Calculated properties

Sc4AsN3 in Cm / PBEsol / computed lowest direct band-gap energy E_dir: 1.392 eV
FeMnCs2S4 in Imm2, under biaxial strain of -2% in the (001) plane / PBE (remark: not the ground state) / magnetic moment: 0.54 μ_B/atom
CoAl in R-3m, C2/m order / PBE / magnetic moment: 0.36 μ_B/atom
CrMoS4 in P-6m2 / r2SCAN+rVV10 / VRH shear modulus G: 38.53 GPa / VRH Young's modulus: 94.03 GPa / C11: 225.0 GPa / C12: 58.80 GPa / C13: 10.56 GPa
ordered Ta0.5Nb0.5Ru in P4/mmm, under biaxial strain of -3% in the (100) plane / PBEsol (remark: doubtful) / average band velocity magnitude at EF: 3.404 10⁵ m/s / energy difference ΔE with respect to the unstrained lattice: 35.44 meV per atom
Cs2HgInBr6 in P4/mmm / PBEsol / average volume per atom: 34.9 Å^3/atom
ordered In0.8Ga0.2P0.4As0.6 in R3m / PET-MAD-S 1.6 (machine-learned potential) / C44: 25.34 GPa
Pb2TiSnO6 in Fm-3m, +2% uniaxial strain along [110] / BLYP / energy difference ΔE with respect to the unstrained lattice: 1.742 meV per atom / stress along the uniaxial loading direction (positive for tension): 2.321 GPa
TiZrPbSrO6 in Pmm2 / PBEsol (remark: doubtful) / CBM effective mass: 0.75 m₀
4H-Ge, biaxially strained by +2.25% in the (0001) plane, cell otherwise fixed / LDA / lowest zone-centre optic mode frequency (negative when imaginary): 50.20 cm-1
Pb6S5Se in C2/m / PET-OMat-S (machine-learned potential) / bulk elastic modulus: 49 GPa
paraelectric TaLiO3, biaxially strained by +4.5% in the (0001) plane, cell otherwise fixed / r²SCAN (remark: doubtful) / CBM effective mass: 0.60 m₀